{"compound": "Ga1 In2 O6 Sc1", "space_group": "R3", "system": "under uniaxial strain of -0.8% in the [112̄0] direction", "method": "PBE", "mean ε_trans [%]": 0.274}
{"compound": "TaWSi4", "space_group": "C2/m", "method": "r2SCAN", "density of states within about 0.2 eV of the Fermi energy [states/eV per atom]": 0.226}